DFT results

We ran DFT-r2SCAN on the Cu 2p core level of tetragonal spinel Cu2GeO4 (reference: copper, in space group 225) (remark: Divalent Cu's line probably comes out about 2 eV too low, so even the shift's sign may be wrong) and found that its electron binding energy with the valence band edge Ev taken as zero is 930.95 eV, its core-level shift (CLS) is -1.75 eV, its initial-state contribution to the core-level shift is -0.69 eV and its screening contribution to ΔEB is -1.06 eV. When cubic MgTaCoIr (F-43m, no. 216) is calculated with r2SCAN + SOC, the orbital moment of Co for c-axis magnetisation is 0.057 μ_B, the orbital moment of Ir for c-axis magnetisation is 0.027 μ_B and the orbital magnetic moment of iridium with spins along the a axis is 0.012 μ_B. When electrons in Ca3(BO3)P (P63/mmc) is calculated with HSE06 + SOC, the maximum power factor per unit relaxation time (PF/τ) at 300 K is 14 ×10¹⁰ W/(m K² s), the maximum power factor per unit relaxation time (PF/τ) at 600 K is 41 ×10¹⁰ W/(m K² s) and the maximum power factor per unit relaxation time (PF/τ) at 900 K is 63 ×10¹⁰ W/(m K² s). We ran r2SCAN shifted to the HSE06 gap on monoclinic CrP2O8 (C2/c, no. 15) and found that its 589 nm absorption coefficient due to k-conserving transitions is 28 per μm. We ran HSE06 + SOC on the In0.0625Al0.3125Ga0.625N/GaN interface, (10−10) orientation, at the in-plane lattice constant of GaN (remark: this method failed a lab check: barrier for holes) and found that its VBM of In0.0625Al0.3125Ga0.625N relative to GaN is -0.178 eV. We ran DFT-r2SCAN on iridium-193 Mössbauer spectra of tetragonal ScIr2Al2 (P4/mbm, no. 127) and found that its quadrupolar splitting for Ir is -4.20 mm/s, its main component Vzz of the EFG tensor at Ir is -27.2 ×10²¹ V/m² and its EFG asymmetry (Ir) is 0.04. We ran r2SCAN with HSE06 band edges on chlorine replacing oxygen (ClO) in rhombohedral RbDyO2 (R-3m, no. 166) (at the allowed chemical potentials that minimize its formation energy) (remark: further charges may be stable) and found that its defect formation energy of the +1 charge state for EF at the valence band edge is -0.97 eV. We ran DFT-r2SCAN on BaSrPt4 (F-43m) and found that its main component Vzz of the EFG tensor at Pt is -27.3 ×10²¹ V/m² and its EFG asymmetry (Pt) is 0.00. We ran DFT-r2SCAN on the 197Au Mössbauer spectrum of Au3Bi (P63/mmc) and found that its quadrupolar splitting for Au is -1.01 mm/s, its main component Vzz of the EFG tensor at Au is -9.13 ×10²¹ V/m² and its EFG asymmetry (Au) is 0.50. When TiTe (Pnma) is calculated with r2SCAN + SOC, the orbital magnetic moment of tellurium with spins along the a axis is 0.003 μ_B, the orbital moment of Ti for c-axis magnetisation is -0.022 μ_B and the orbital moment of Te for c-axis magnetisation is 0.003 μ_B. When V on Nb's site in InNbO4 (P2/c) (in the growth that favours it most) is calculated with r2SCAN with HSE06 band edges, the defect formation energy of the +4 charge state for EF at the valence band edge is -2.49 eV, the defect formation energy of the +3 charge state for EF at the valence band edge is -1.99 eV, the defect formation energy of the +2 charge state for EF at the valence band edge is -1.41 eV, the defect formation energy of the 0 charge state for EF at the valence band edge is 0.51 eV, the defect formation energy of the -1 charge state for EF at the valence band edge is 3.88 eV and the defect formation energy of the -2 charge state for EF at the valence band edge is 7.98 eV. When Pt3IrTe8 (C2/m) is calculated with r2SCAN+rVV10, the main component Vzz of the EFG tensor at Ir is 11.0 ×10²¹ V/m², the EFG asymmetry (Ir) is 0.19, the magnitude of e²qQ/h at the Ir site is 218 MHz and the highest Ir NQR frequency is 109 MHz.